DFT results

[r2SCAN+rVV10] Ca4MgAl2Si3O14 (P1, No. 1): ΔHf = -3.31 eV atom⁻¹
[DFT-r2SCAN] Co2AlSi2 (P-3m1), interstitial S: partial atomic volume of a single added S atom = 15.6 Å3, change in total magnetic moment of the cell on adding one S atom = 0.59 Bohr magnetons
[DFT-r2SCAN] CdInGaO4 (Cmcm, No. 63): volume per atom = 12.8 Å³ per atom
[DFT-r2SCAN] TiTa4N5 (I4/m): shear modulus G = 135 GPa, E-modulus = 357 GPa
[revTPSS] Mn3Al4 (I4/mmm, No. 139): volume per atom = 12.5 Å³ per atom
[r2SCAN+rVV10] chalcopyrite MgSnAs2: volume per atom = 27.3 Å³ per atom
[an optimally tuned hybrid (PBE-based, with a spin-orbit correction)] ordered AgGa0.5Al0.5O2 (P-3m1, No. 164): theoretical optimally tuned hybrid-functional separation between the lowest direct gap and the fundamental gap = 1.40 eV
[DFT-r2SCAN] (110) La6Sn3O2 surface (Cmmm, No. 65): E_surf = 0.69 J/m2
[DFT-r2SCAN] UIrGa5 (P4/mmm, No. 123): total magnetic moment per atom = 0.00 μB/atom
[r2SCAN0] ZnTiF6 (R-3): theoretical direct gap Eg^dir = 7.86 eV, ρ_calc = 3.61 g/cm3, formation energy ΔEcp relative to the most competing phases = -57 meV/atom
[r2SCAN+rVV10] (0001) Y2SnI2 surface (R-3m, No. 166): E_surf = 0.11 J/m2
[DFT-r2SCAN] YZr2Ga (Cmcm, No. 63): shear modulus G = 32 GPa, E-modulus = 85 GPa
[DFT-r2SCAN] Mg2CoGa3 (Cmcm), (110) surface: work function Φ = 3.96 eV
[r2SCAN+rVV10] Ta5W4 (I4/mmm, No. 139): ΔHf = -0.09 eV atom⁻¹
[HSE06 with spin-orbit coupling] KBiS2 (R-3m): HSE06 direct–fundamental gap difference including SOC = 0.34 eV, HSE06 energy gap without minus with spin-orbit interaction = 0.58 eV
[DFT-r2SCAN] AgInTe2 (I-42d), (110) surface: E_surf = 0.28 J/m2
[DFT-r2SCAN] (21-31) CaRh3B2 surface (P6/mmm, No. 191): E_surf = 1.97 J/m2
[DFT-HSE06] Ga3AlN4 (Cm): minimum direct CB1–CB2 splitting near the CBM (HSE06, up to 5 eV) = 1.90 eV
[r2SCAN+rVV10] Sr6ZrO8 (Fm-3m): total magnetic moment per atom = 0.00 μB/atom
[DFT-r2SCAN] LaMgGa (P-62m), temperature: 300, doping: 20: Fermi surface complexity factor at 300 K for an electron concentration of 10²⁰ cm⁻³ = 4.6, complexity factor Nv*K* at a hole doping level of 10²⁰ cm⁻³ and T = 300 K = 2.1, two-signed S(300 K) = 0.0 μV K⁻¹
[DFT-r2SCAN] Ba2Al2I (P6_3/mmc, No. 194): ρ_calc = 4.12 g/cm3, formation energy ΔEcp relative to the most competing phases = -70 meV/atom, cohesive energy Ec = 3.41 eV atom⁻¹, N(EF) = 0.45 per eV per atom
[r2SCAN+rVV10] PtGe7Te16 (I-4): shear modulus G = 14 GPa, E-modulus = 35 GPa
[DFT-r2SCAN] (101) ordered BeGeAs1.5P0.5 surface (C2, No. 5): E_surf = 1.02 J/m2
[DFT-r2SCAN] Hf2TaC3 (C2/m, No. 12): ρ_calc = 13.28 g/cm3, formation energy ΔEcp relative to the most competing phases = -2 meV/atom, cohesive energy Ec = 8.25 eV atom⁻¹, N(EF) = 0.21 per eV per atom
[DFT-r2SCAN] Mn4FeSn3 (P-31m, No. 162): ρ_calc = 7.54 g/cm3, formation energy ΔEcp relative to the most competing phases = 117 meV/atom, cohesive energy Ec = 3.36 eV atom⁻¹, N(EF) = 0.48 per eV per atom
[DFT-r2SCAN] Na2GaBO4 (I-4, No. 82): shear modulus G = 52 GPa, E-modulus = 134 GPa
[DFT-r2SCAN] GdCdPb2 (P4/mmm, No. 123): maximum local magnetic moment = 7.26 Bohr magnetons, magnetisation μ0M = 0.00 T, magnitude of the spin polarisation P at the Fermi energy = 0.00 %, E(lowest non-FM order) − E(FM) = -49 meV per magnetic atom
[DFT-r2SCAN] Ca2GeS4 (Pnma), (010) surface: ΔE_ads of undissociated CH4 at the r²SCAN level = -0.37 eV
[r2SCANh] Al15C8SbS8 (C2, No. 5): total magnetic moment per atom = 0.00 μB/atom
[DFT-HSE06] Ba16Ag8Sc7GaO32 (I4/mmm, No. 139): theoretical band gap = 3.20 eV
[G0W0@r2SCAN] Tb3NS3 (Pnma, No. 62) (remark: 4f levels left out): bandgap calculated with G0W0 = 2.58 eV
[DFT-r2SCAN] RhBe (Pm-3m), (210) surface: E_surf = 2.54 J/m2